Compound	Space group	System	Theory	Remark	Formation energy [eV]
Rb3AuO2	R-3c	neutral Rb-on-Au antisite, 24-atom cell, from the pure elements	GGA-PBE	-	1.4
LiCaSb	P4/nmm	neutral Ca interstitial, under +1% of biaxial strain in the (001) plane (on the ordered crystal's own axes), 24-atom cell, from the pure elements	MACE-MPA-0 (machine-learned potential)	-	2.3
HfTe₂	P3̄m1	V_Te×, 27-atom cell, Hf-rich	LDA	doubtful: it includes the strain energy of another functional's geometry	1.8
In₅AlPAs₅	P1	Al_As× (site 5 of 5), 24-atom cell, from the pure elements	GGA-PBEsol	doubtful	2.1
Pb3SiC2	-	neutral Pb-on-Si antisite in a sheet, 24-atom cell, from the pure elements	GGA-PBE	doubtful: it includes the strain energy of another functional's geometry	1.3
TiCoNiSi₆	P3m1	V_Si× (next to 1 Co, 3 Ni and 6 Si), 36-atom cell, from the pure elements	rSCAN	doubtful: it includes the strain energy of another functional's geometry	1.9
Ge3Si3N8	R-3m	neutral N vacancy (next to 2 Ge and 2 Si), 28-atom cell, from the pure elements	GGA-PBEsol	-	3.3
BiCuSeO	P4/nmm	V_Cu×, 32-atom cell, from the pure elements	GGA-PBE	-	0.1
ordered Cd₀.₇₅Zn₀.₂₅S	P1	Liᵢ×, 32-atom cell, from the pure elements	MACE-MPA-0 (machine-learned potential)	-	-0.8
MoGeSi	I4mm	Ge_Si×, 27-atom cell, from the pure elements	GGA-PBEsol	-	0.5
AuCuSn₂	R3	V_Cu× (site 1 of 3), 24-atom cell, from the pure elements	revPBE	doubtful: it includes the strain energy of another functional's geometry	0.1
ordered LiCl₀.₅Br₀.₅	P4/mmm	Liᵢ×, 32-atom cell, from the pure elements	PBE+D3(BJ)	doubtful: it includes the strain energy of another functional's geometry	1.8
Ga₂AlPSb₂	P3m1	V_Sb× (next to 4 Ga), 24-atom cell, from the pure elements	PET-OMat-S (machine-learned potential)	-	2.4
ordered CdSe₀.₇₅S₀.₂₅	Pm3̄m	Se_S×, 32-atom cell, from the pure elements	GGA-PBE	-	0.0
L12 Pt₃Ni	Pm3̄m	V_Ni×, 32-atom cell, Pt-rich	SevenNet-l3i5 (machine-learned potential)	-	0.5
InB₂P₂As	I4̄m2	V_P×, 30-atom cell, from the pure elements	GGA-PBE	doubtful: it includes the strain energy of another functional's geometry	0.9
ordered Hf₀.₂₅Zr₀.₂₅Ti₀.₅N	Pmmm	V_Hf×, 32-atom cell, from the pure elements	GGA-PBE	doubtful: it includes the strain energy of another functional's geometry	3.9
ordered Ge₀.₄Si₀.₆	Cm	Si_Ge× (next to 4 Ge), 30-atom cell, Si-rich	GGA-PBEsol	-	0.0
ordered In₀.₅Ga₀.₅AlO₃	R3	V_In×, 40-atom cell, from the pure elements	PW91	doubtful: it includes the strain energy of another functional's geometry	7.5
In5GaAs3Sb3	Pm	neutral As-on-Sb antisite (site 1 of 3), 24-atom cell, from the pure elements	MACE-MPA-0 (machine-learned potential)	-	-0.2
HfNbCN	P4/mmm	neutral Nb vacancy, 32-atom cell, from the pure elements	GGA-PBE	-	3.5
ordered InAs₀.₅P₀.₅	P4̄m2	Cuᵢ×, 32-atom cell, from the pure elements	SevenNet-l3i5 (machine-learned potential)	-	1.0
ThSbTe	P4/nmm	neutral Te-on-Th antisite, 24-atom cell, from the pure elements	r²SCAN	-	3.8
ordered Cd₀.₅Zn₀.₅S₀.₂Te₀.₈	P1	V_Cd× (site 4 of 5), 40-atom cell, from the pure elements	LDA	-	2.0
TlSbPBr	R3m	neutral Sb vacancy, 28-atom cell, from the pure elements	GGA-PBEsol	-	1.6
GeSiO4	Pc	neutral H interstitial, 24-atom cell, from the pure elements	MACE-MPA-0 (machine-learned potential)	-	0.8
SrSnP	P4/nmm	neutral P vacancy, 24-atom cell, from the pure elements	GGA-PBE	doubtful: it includes the strain energy of another functional's geometry	0.9
Au₂CuIn	P4/mmm	V_Cu×, under +1% of biaxial strain in the (001) plane, 32-atom cell, from the pure elements	MACE-MPA-0 (machine-learned potential)	-	0.1
ordered Ge₀.₅Si₂.₅C	Amm2	V_Ge×, 32-atom cell, from the pure elements	WC	doubtful: it includes the strain energy of another functional's geometry	-0.5
GeSi₅	Imm2	V_Si× (next to 4 Si), 30-atom cell, Si-rich	r²SCAN	doubtful: it includes the strain energy of another functional's geometry	4.2
ordered Sn₀.₂Si₀.₃Ge₀.₅	Cm	V_Sn×, 30-atom cell, from the pure elements	GGA-PBEsol	doubtful	2.2
ordered W₀.₈₇₅Mo₀.₁₂₅	P4̄m2	V_Mo×, 32-atom cell, Mo-rich	r²SCAN	-	3.8